Calculated properties

Compound; Symmetry; System; Theory; Remark; Result
AlScO3; P3m1; 2D form, 4 layers; PBE+D3(BJ); -; "mean NN distance 1.865 Å; geometric thickness (center to center of the outermost atoms) 24.76 Å; avg. interlayer spacing 6.789 Å"
ordered Ge0.5Si0.5O2 (010); P2_1/c; 4.4 Å film; PBE; -; "mean NN distance 1.753 Å; film thickness (nucleus to nucleus) 4.068 Å; minimum atomic pair distance r_min 1.712 Å"
CaF2 (111); Fm-3m; 15.7 Å film; r2SCAN; -; "mean NN distance 2.347 Å; film thickness (nucleus to nucleus) 14.14 Å; minimum atomic pair distance r_min 2.338 Å"
ordered GeSe0.5S0.5; Pmc2_1; 2D form, 3 layers; rev-vdW-DF2; -; "mean NN distance 2.485 Å; geometric thickness (center to center of the outermost atoms) 13.40 Å; avg. interlayer spacing 5.387 Å"
rhombohedral graphite (C); R-3m; 2D form, 3 layers; rVV10; -; "mean NN distance 1.426 Å; geometric thickness (center to center of the outermost atoms) 6.808 Å; avg. interlayer spacing 3.404 Å"
SiC; P-6m2; sheet, 2 layers; r2SCAN+rVV10; -; "mean NN distance 1.777 Å; geometric thickness (center to center of the outermost atoms) 3.471 Å; avg. interlayer spacing 3.462 Å"
Zn5Se2Te3; R3m; (11-20) surface, 6.4 Å film; PBE; -; "mean NN distance 2.532 Å; film thickness (nucleus to nucleus) 4.790 Å; minimum atomic pair distance r_min 2.417 Å"
FeNiB; -; (010) film, about 8 Å thick ({100} on the underlying tetragonal axes), with Mn for the outermost Fe; PBEsol; -; "mean NN distance 2.027 Å; geometric thickness (center to center of the outermost atoms) 6.762 Å; nearest-neighbor distance between a substituted site and the rest of the film 2.126 Å"
ordered Cd0.5Zn0.5S (10-10); P6_3mc; 3.5 Å film; PBE; -; "mean NN distance 2.321 Å; film thickness (nucleus to nucleus) 2.750 Å; minimum atomic pair distance r_min 2.263 Å"
Ga3PAs2 (010); Imm2; 12.0 Å film; PBE; -; "mean NN distance 2.412 Å; film thickness (nucleus to nucleus) 10.49 Å; minimum atomic pair distance r_min 2.358 Å"
TaNbAsP (010); Imm2; 8.5 Å film; PBEsol; -; "mean NN distance 2.508 Å; film thickness (nucleus to nucleus) 7.036 Å; minimum atomic pair distance r_min 2.455 Å"
SiO2 (100); Pna2_1; 5.1 Å film; PBEsol; -; "mean NN distance 1.622 Å; film thickness (nucleus to nucleus) 2.504 Å; minimum atomic pair distance r_min 1.604 Å"
HfSi (10-10); P6_3/mmc; 9.7 Å film; PBE; -; "mean NN distance 2.674 Å; film thickness (nucleus to nucleus) 8.349 Å; minimum atomic pair distance r_min 2.663 Å"
MgZn2-type KAu2 (10-10); -; 5.0 Å film; PBE; -; "mean NN distance 3.066 Å; film thickness (nucleus to nucleus) 4.137 Å; minimum atomic pair distance r_min 2.791 Å"
Ti3Cr2N5; C2/m; (100) surface, 16.7 Å film; PBEsol; -; "mean NN distance 1.979 Å; film thickness (nucleus to nucleus) 15.67 Å; minimum atomic pair distance r_min 1.768 Å"
Se; Pbam; -; PBEsol; doubtful: differences from other cells or methods may come from unequal k-meshes, smearings or other settings; "mean NN distance 2.511 Å; minimum atomic pair distance r_min 2.511 Å"